Simulation summary

trigonal Ge<sub>3</sub>BrI<sub>5</sub> (#156) by LDA -> calculated widest gap near the Fermi level 1.573 eV, calculated gap between filled and empty levels 1.573 eV
orthorhombic Au<sub>2</sub>O<sub>3</sub> (#43), (010) slab, 13.0 Å film by GGA-PBEsol -> ionization energy 6.18 eV
orthorhombic PtRu<sub>3</sub> (#44), neutral Pt-site vacancy, 36-atom cell by GGA-PBEsol -> density of states within about 0.4 eV of the Fermi level 1.064 states/eV per atom
monoclinic ordered Ge<sub>1.5</sub>Si<sub>1.5</sub>N<sub>4</sub> (#6), neutral Si-site vacancy (site 1 of 3), 28-atom cell by HSE06 -> calculated widest gap near the Fermi level 1.679 eV, calculated gap between filled and empty levels 1.111 eV, net spin moment of the cell 4 μB, largest spin moment on one atom 0.627 μB
monoclinic SnMgO<sub>3</sub> (#12), (001) slab, 18.1 Å film by GGA-PBEsol -> mean distance to the nearest neighbour 1.965 Å, distance between the film's outermost nuclei 16.63 Å, shortest distance between two atoms 1.899 Å
rhombohedral Zn<sub>2</sub>AuPtGe<sub>2</sub> (#160) by GGA-PBE -> density of states within about 0.4 eV of the Fermi level 0.368 states/eV per atom
trigonal LaBi<sub>2</sub>CuSe<sub>5</sub> (#156), Cl at the Se position (site 5 of 5), 1 in 20 by HSEsol (remark: doubtful) -> net spin moment of the cell 0.000 μB, largest spin moment on one atom 0.000 μB
trigonal MoW<sub>2</sub>TaN<sub>4</sub> (#164), Bi at the Ta position, 1 in 4 by PET-MAD-S 1.6 (machine-learned potential) -> substitution energy 6.42 eV
cubic ordered Zn<sub>0.25</sub>Cd<sub>0.75</sub>Se (#215) by LDA -> density 5.823 g/cm³, mean distance to the nearest neighbour 2.492 Å, lattice constant a 5.895 Å, mean distance from Se to its 4 nearest neighbours 2.555 Å
Zn<sub>2</sub>SiO<sub>4</sub>-II, neutral Si-site vacancy, 28-atom cell by r2SCAN+rVV10 -> net spin moment of the cell 4 μB, largest spin moment on one atom 0.755 μB
rhombohedral Bi<sub>3</sub>Se<sub>4</sub> (#166), free-standing 2D crystal, 1 layer by LDA -> density of states within about 0.2 eV of the Fermi level 0.327 states/eV per atom
CrO<sub>2</sub>, film with its surfaces parallel to the (001) planes, about 7 Å thick, with Se for the outermost O by WC -> work function 4.70 eV